formula	functional	remark	result
Ag substituting for Mo in free-standing monolayer 2H-MoTe2	HSE06	not checked against measurements	neutral defect formation energy E_f with respect to fcc silver and bcc molybdenum 3.95 eV
Zn on In's site beside a vacancy of Se in free-standing monolayer InSe	r²SCAN+rVV10	not checked against measurements	formation energy when neutral (from hcp Zn, solid In and solid Se) 2.95 eV